Simulation summary

formula	space group	system	functional	remark	result
Si2Te3	P63/mmc	-	DFT (r2SCAN)	-	Ep,mid/Ep,max of the three principal plasma energies 1; solar absorptance αs (flat surface) 54 %; −ε1/ε2 at 1550 nm 0.06; R at 1550 nm 63 %; absolute reflectance anisotropy between polarizations at 1550 nm 33 points
MgNiSn	F-43m	-	DFT (r2SCAN)	-	Ep,mid/Ep,max of the three principal plasma energies 1; solar absorptance αs (flat surface) 31 %; visible light transmission (VLT) at 10 nm film thickness 44 %; −ε1/ε2 at 633 nm 0.79; R at 633 nm 61 %; absolute reflectance anisotropy between polarizations at 633 nm 0 points
SrPd2Zn2	I4/mmm	-	DFT (r2SCAN)	-	Ep,mid/Ep,max of the three principal plasma energies 1; solar absorptance αs (flat surface) 34 %; visible light transmission (VLT) at 10 nm film thickness 37 %; −ε1/ε2 at 633 nm 0.79; R at 633 nm 66 %; absolute reflectance anisotropy between polarizations at 633 nm 6 points
Na₇SrMgPd	P4mm	-	DFT (r2SCAN)	-	Ep,mid/Ep,max of the three principal plasma energies 1; solar absorptance αs (flat surface) 14 %; visible light transmission (VLT) at 10 nm film thickness 70 %; −ε1/ε2 at 633 nm 3.33; R at 633 nm 84 %; absolute reflectance anisotropy between polarizations at 633 nm 5 points
Na5Sb	Pmmn	-	DFT (r2SCAN)	-	Ep,mid/Ep,max of the three principal plasma energies 1; solar absorptance αs (flat surface) 58 %; visible light transmission (VLT) at 10 nm film thickness 50 %; −ε1/ε2 at 633 nm 0.06; R at 633 nm 39 %; absolute reflectance anisotropy between polarizations at 633 nm 23 points
Zr₅Al₃C	P6₃/mcm	-	DFT (r2SCAN)	-	Ep,mid/Ep,max of the three principal plasma energies 0.39; solar absorptance αs (flat surface) 44 %; visible light transmission (VLT) at 10 nm film thickness 24 %; −ε1/ε2 at 633 nm 0.05; R at 633 nm 54 %; absolute reflectance anisotropy between polarizations at 633 nm 6 points
Ag₆GeO₄(SO₄)	I4₁/amd	-	DFT (r2SCAN)	only rough, in a semimetal	Ep,mid/Ep,max of the three principal plasma energies 0.99
In₆Ga	Pbcm	-	DFT (r2SCAN)	-	Ep,mid/Ep,max of the three principal plasma energies 0.99; solar absorptance αs (flat surface) 12 %; visible light transmission (VLT) at 10 nm film thickness 13 %; −ε1/ε2 at 633 nm 2.17; R at 633 nm 88 %; absolute reflectance anisotropy between polarizations at 633 nm 4 points
Ba4Bi3SnO12	R-3	-	r²SCAN+rVV10	-	Ep,mid/Ep,max of the three principal plasma energies 0.99; solar absorptance αs (flat surface) 77 %; visible light transmission (VLT) at 200 nm film thickness 16 %; −ε1/ε2 at 555 nm 0.00; R at 555 nm 8 %; absolute reflectance anisotropy between polarizations at 555 nm 2 points
Ba₂Ag₇	Cmcm	-	DFT (r2SCAN)	-	Ep,mid/Ep,max of the three principal plasma energies 0.91; solar absorptance αs (flat surface) 34 %; −ε1/ε2 at 1064 nm 0.71; R at 1064 nm 73 %; absolute reflectance anisotropy between polarizations at 1064 nm 8 points
tantalum monocarbide	P6₃/mmc	-	r²SCAN+rVV10	-	Ep,mid/Ep,max of the three principal plasma energies 1; solar absorptance αs (flat surface) 33 %; visible light transmission (VLT) at 10 nm film thickness 35 %; −ε1/ε2 at 633 nm 0.80; R at 633 nm 66 %; absolute reflectance anisotropy between polarizations at 633 nm 1 points
BaN₄	Pnma	wavelength: 532, thickness: 10	DFT (r2SCAN)	only rough, in a semimetal	Ep,mid/Ep,max of the three principal plasma energies 0.96